DFT results

DD-PBE0 on HSE06 geometries predicts that Ni on Sn's site in rutile SnO2 [P42/mnm] (charge -1, spin 3/2, about D2h symmetry, nucleus: Sn with 6 O at 2.06 to 2.07 Å, 5.74 Å from the atom with the most spin, mean of 8 alike) (remark: the ground state is unsure) has a net spin within the atom's Voronoi cell of 0.000 electrons. TASK predicts that H interstitial near the o-HfO2(100)/a-Al2O3 interface (3.5 Å deep in the amorphous Al2O3 measured from interface #1, number of bonds: 1 to O for charge +1 e, 2 to Al for charge -1 e) (remark: one site in one model; a metastable level in HSE06; the same calculation in HSE06 missed its lab check) has a (0/-1) charge transition level above the VBM of orthorhombic HfO2 of 1.69 eV. r²SCAN with half a core hole gives an O atom (neighbours Ga at 1.84 Å (which has 4 O), Zn at 1.94 Å (4 O), Zn at 1.97 Å (4 O), In at 2.52 Å (6 O)) in a-InGaZnO4 obtained at a quenching rate of 270 K ps⁻¹ (melt-quench model no. 5, without defects, 1 eV smearing, energy calibration from the experimental ZnO peak position) (remark: not checked against measurements; a learned potential made the glass) a X-ray absorption cross-section σ at O K-edge peak 1 of 3 of 1.42 Mb, a σ_abs at O K-edge peak 2 of 3 of 1.02 Mb and a maximum cross-section of the 3rd of 3 peaks in the O K-edge absorption spectrum of 0.46 Mb. r²SCAN+rVV10 gives the reaction N-SiH2(SiH3)* + NH3 → N-SiH2(NH2)* + SiH4 (co-reactant's ligand exchange; following N-H* + Si3H8 → N-SiH2(SiH3)* + SiH4; the grafted Si is bonded to one NH of the surface) on β-phase Si3N4(0001) at coverages of 6.0 NH2 nm⁻² and 6.0 NH nm⁻² (lateral cell size 1.50 nm²) a d(Si–N) of the new bond in the product of 1.72 Å. RPBE//rev-vdW-DF2 gives the reaction Ni(CH2CHCH2)(Cp)* → Ni(Cp)* + CH2CHCH2* on Ni/Si-terminated NiSi(010) (axes b < a < c) (remark: this method puts whole depositions too far uphill) a reaction energy relative to isolated adsorbed species, without coadsorbate interactions of -1.71 eV. r²SCAN molecular dynamics predicts that the recoil ejection of AlBr2 from the surface of initially clean Al(111) with 10.9 Br atoms added per nm² (outward-normal kick to AlBr2 (2× Al-Br surface bonds, Al at −2.06 Å relative to the highest atom), 0.83 nm² cell area, 0 K, one trajectory, 1.834 eV recoil, fragment comprising the kicked atoms and ligands that remained bound to them, less any that dissociated) (remark: may be off, as the trajectory didn't conserve energy well) has a departing fragment's kinetic energy normal to the surface at 39.03 fs of 1.36 eV, a departing fragment's kinetic energy normal to the surface at 89.67 fs of 0.59 eV, a departing fragment's kinetic energy normal to the surface at 179.27 fs of 0.15 eV, a departing fragment's kinetic energy normal to the surface at 522.1 fs of 0.00 eV, a departing fragment's kinetic energy normal to the surface at 1133.74 fs of 0.12 eV and a departing fragment's kinetic energy normal to the surface at 1285.68 fs of 0.06 eV. PBEsol predicts that the band of the antisymmetric Si-C stretch of CH3 bonded to Si (mixed with the rock of CH3 bonded to Si; the lower in wavenumber of 2 such; one mode per cell) at the reacting site after the step SiMe2(NMe2)2 → SiMe2(NMe2)* + NMe2* on bare α-Al2O3(0001) slab (A_cell = 1.4 nm²) (remark: other bonds also changed, which the equation doesn't show; the product may have lower forms) has a mean bond length ⟨r⟩ of the stretching bonds of 1.854 Å. r²SCAN ΔSCF on r²SCAN+rVV10 geometries predicts that a B atom (bonded to 3 H, and to N and 2 Ti of the surface) of intact adsorbed BH3 on bare TiN(100) (coverage 0.86 per nm²) (remark: its lab check passed, but had no case like this) has a B 1s core-level binding energy relative to EF (calibrated against one experimental peak) of 190.03 eV.